Compound; Symmetry; System; expt.; Functional; Remark; Result
trigonal W3VS4Se4; P3m1; neutral S vacancy (Vac_S) (site 2 of 4), supercell size: 36 atoms; -; HSE06+D3(BJ); -; "density of states N(E) averaged over approximately EF ± 0.4 eV 0.028 states/eV per atom; spin polarization ratio near the Fermi energy -38.32 %; total spin magnetic moment of the cell 1 Bohr magnetons; largest single-site spin moment (m_max) 0.309 Bohr magnetons"
hexagonal Na2AgAuTe2; P-6m2; -; -; GGA-PBEsol; without LO-TO splitting; highest optical phonon frequency at Γ 168 cm^-1
rhombohedral Zn2Cr3AlSe8; R-3m; -; -; GGA-PBEsol; -; mean atomic volume 20.4 A^3/atom
L10 VIr; P4/mmm; Pt substituting for V, 1 in 16; -; GGA-PBEsol; -; "density of states N(E) averaged over approximately EF ± 0.4 eV 1.020 states/eV per atom; spin polarization ratio near the Fermi energy -0.87 %; total spin magnetic moment of the cell 1.32 Bohr magnetons; largest single-site spin moment (m_max) 0.489 Bohr magnetons"
tetragonal MnGaGe; P4/nmm; -; ordered moment = 1.66 μB (Cu2Sb type, for Mn, M(I) site); optB86b-vdW; -; "density of states N(E) averaged over approximately EF ± 0.4 eV 0.585 states/eV per atom; spin polarization ratio near the Fermi energy -2.22 %; largest single-site spin moment (m_max) 2.299 Bohr magnetons"
KCuS; P63/mmc; neutral Cu vacancy, 24-atom cell; -; RS-DDH; -; "theoretical widest band gap in the vicinity of the Fermi level 1.600 eV; theoretical ε(lowest unoccupied) − ε(highest occupied) 0.000 eV"
monoclinic Sb2S3; P2_1/m; two-dimensional (2D) nanosheet, number of layers: 3; -; DFT-LDA; -; electron affinity 4.23 eV
trigonal BaMgAsH (11-20) surface; P3m1; 6.8 Å thick layer; -; HISS; -; theoretical electronic band gap 2.45 eV